formula	symmetry	case	method	remark	result
trigonal PtCuAl3	P3m1	+2% biaxial strain in the (0001) plane	AM05	doubtful	energy difference ΔE with respect to the unstrained lattice 10.52 meV/atom
ε-InSe	P-6m2	+2% biaxial strain in the (0001) plane, other dimensions held	CHGNet 0.3.0+D3(BJ) (machine-learned potential)	-	energy difference ΔE with respect to the unstrained lattice 4.249 meV/atom; half-trace of the in-plane stress tensor (compression negative) 0.943 GPa
orthorhombic BaSrTiPbO6	Pmm2	+1.6% biaxial strain in the (001) plane	DFT-PBE	-	energy difference ΔE with respect to the unstrained lattice 4.972 meV/atom; half-trace of the in-plane stress tensor (compression negative) 3.365 GPa
monoclinic AlIn2GaN2As2	P2	-1.6% uniaxial strain along [010]	DFT-PBE	-	energy difference ΔE with respect to the unstrained lattice 0.709 meV/atom; uniaxial stress (+ tensile, − compressive) -0.853 GPa
rhombohedral In2AlGaO6	R3	+1.5% shear strain between [1-100] and [0001]	DFT-PBEsol	-	energy difference ΔE with respect to the unstrained lattice 0.575 meV/atom; shearing stress (τ) 1.148 GPa
Sn2OF2	C2/m	+1% biaxial strain in the (001) plane	DFT (LDA)	-	energy difference ΔE with respect to the unstrained lattice 0.471 meV/atom; half-trace of the in-plane stress tensor (compression negative) 0.538 GPa
orthorhombic Ti2GeO6	C222	+2.4% uniaxial strain along [100], other dimensions held	DFT-PBEsol	-	energy difference ΔE with respect to the unstrained lattice 3.169 meV/atom; uniaxial stress (+ tensile, − compressive) 2.571 GPa
body-centered tetragonal zinc(II) oxide	-	+1% biaxial strain in the (001) plane	PET-OMAD-S (machine-learned potential)	-	energy difference ΔE with respect to the unstrained lattice 1.013 meV/atom; half-trace of the in-plane stress tensor (compression negative) 1.329 GPa